Simulation summary

## Hf₄Zr₃Ti₃CuRh [R3m, No. 160]
WC results
remark: doubtful: it includes the strain energy of another functional's geometry
energy of mixing ΔE_mix (reference states: Hf₄Zr₃Ti₃Rh₂ and Hf₄Zr₃Ti₃Cu₂, both in space group R3̄m): -4.470 meV atom⁻¹